Computed values

In-Ga-O in the amorphous phase (In:Ga at. ratio 2:1), O atom (bonded to 4 In; 3.44 Å from the defect) at an O vacancy holding one H (charge +1; as H on metal; the missing O was bonded to 2 In and 1 Ga; nearest metals In at 2.0 Å, In at 2.1 Å, Ga at 2.8 Å, In at 3.1 Å and Ga at 3.2 Å) by r²SCAN (remark: not checked against measurements; a learned potential made the glass; includes a lasting rearrangement of the glass; without the cell's charged background, about 0.2 eV higher per unit of positive charge; with the core hole its sign may differ) → initial-state O 1s binding-energy shift (relative to its element's mean in the defect-free film) -0.58 eV, initial-state O 1s binding-energy shift (relative to the same atom without the defect) 0.01 eV
metal-insulator-metal stack of monoclinic (010) HfO₂ with (001) TiN electrodes and an additional oxygen dose of 3.7 × 10¹⁴ atoms/cm², added C atom (bonded to 1 Ti at 1.88 Å and 3 Hf at 2.22 to 2.38 Å; 2.2 Å into the monoclinic HfO2(010) from the electrode's outer plane) at C on O's site (2.2 Å into the monoclinic HfO2(010) from the electrode's outer plane) in a stack by r2SCAN ΔSCF (remark: atoms' shifts narrowly missed their lab check; one small model of the interface; the oxide's binding energies are probably too high) → core-level C 1s binding energy (from the Fermi level, calibrated to one measured line) 280.97 eV
Re₂C (P6₃/mmc) by LAK (remark: not checked against measurements) → ballistic conductance per area (across the (0001) plane) 0.886 ×10¹⁵ S/m², ballistic conductance per area (across the (10-10) plane) 0.497 ×10¹⁵ S/m², ballistic conductance per area (across the (11-20) plane) 0.495 ×10¹⁵ S/m², ballistic conductance per area (across the (10-11) plane) 0.556 ×10¹⁵ S/m², ballistic conductance per area (mean over all planes) 0.671 ×10¹⁵ S/m²
gas-phase dissociation ScCl2(OMe) → ScCl2 + OCH3 by r2SCAN-D4//ωB97X-D3(BJ) (remark: not checked against measurements) → bond dissociation energy at 0 K 4.99 eV
vacuum-separated HfO₂ (110) slab containing 3 cation planes and constructed from the non-centrosymmetric orthorhombic structure (space group Pca2_1), polar axis c, bare by LDA on r2SCAN+rVV10 geometries (remark: not checked against measurements) → energy of the crystal that it was cut from relative to the bulk monoclinic (P21/c) phase 48.6 meV per cation
SiO₂ on the basal planes of 4H-SiC, Si atom (bonded to 4 C at 1.84 to 1.87 Å; bonded to the added C; 3.5 Å into the 4H-SiC from the interface at the C face (000-1) of 4H-SiC) at interstitial C (charge +2; 5.3 Å into the 4H-SiC from the interface at the C face (000-1) of 4H-SiC) in a stack by r2SCAN ΔSCF on HSE06 geometries (remark: atoms' shifts narrowly missed their lab check; one small model of the interface; the frozen core made Si's shifts 12% too large in test molecules) → core-level Si 2p binding-energy shift (relative to the mean line inside the 4H-SiC without the defect) 1.16 eV
Sr + Xe system (two neutral atoms in free space), lowest electronic state found, head-on collision, by centre-of-mass energy by scalar-relativistic LDA (remark: not checked against measurements) → distance of closest approach (at 1000 eV) 0.703 Å, distance of closest approach (at 3000 eV) 0.4955 Å
otherwise H-covered Si(001)-2×1 with rebonded SB steps, reaction SiHCl3(g) → SiHCl2* + Cl* (dissociative adsorption) at two neighbouring rebonded atoms at a step's foot (bare Si and bare Si), 4.73 nm² cell by transition-state theory on HSE06-D3(BJ)//r2SCAN+rVV10 (remark: r2SCAN+rVV10 missed its lab check on barriers; a barrierless path may exist; a lower path may exist) → log10 of the rate of crossing the barrier in s⁻¹ (from the gas at 1 Torr, per free site, 400 °C) 3.2, log10 of the rate of crossing the barrier in s⁻¹ (from the gas at 1 Torr, per free site, 600 °C) 3.0, log10 of the rate of crossing the barrier in s⁻¹ (from the gas at 1 Torr, per free site, 800 °C) 2.9, log10 of the rate of crossing the barrier in s⁻¹ (from the gas at 1 Torr, per free site, 1000 °C) 2.9, log10 of the rate constant of crossing the barrier in s⁻¹ (from the adsorbed state, 400 °C) 10.1, log10 of the rate constant of crossing the barrier in s⁻¹ (from the adsorbed state, 600 °C) 10.7
an isolated pair of neutral F and V atoms, lowest electronic state found, relative to the separate atoms by scalar-relativistic MP2 (remark: not checked against measurements) → interaction energy (1 Å apart) 26.42 eV, interaction energy (1.1 Å apart) 13.80 eV, interaction energy (1.2 Å apart) 5.679 eV, interaction energy (1.3 Å apart) 0.753 eV, interaction energy (1.4 Å apart) -2.253 eV, interaction energy (1.5 Å apart) -4.142 eV
B1 MgO with 1 substitutional Be on the Mg sublattice per 16-formula-unit supercell, (001) film at 0% biaxial strain, space group R3m by r2SCAN+rVV10 (remark: not checked against measurements) → share of O in the valence band edge 0.98, share of O in the conduction band edge 0.50, share of Mg in the conduction band edge 0.43, share of Be in the conduction band edge 0.07
dissociation of adsorbed AlBrCl into adsorbed AlBr and an adsorbed Cl atom on Al-terminated γ-TiAl(110) by rev-vdW-DF2 → Al-Cl distance in the transition state (breaking bond) 3.39 Å, magnitude of the transition state's imaginary frequency (rigid slab) 49 cm-1, net Bader charge on the adsorbate in the transition state -1.11 e, zero-point correction to the forward barrier -0.01 eV
wurtzite AlN with P on 4.17% of the anion sites, stress-free, Al48P2N46 cell by r²SCAN → longitudinal sound speed along c at open circuit 11.07 km/s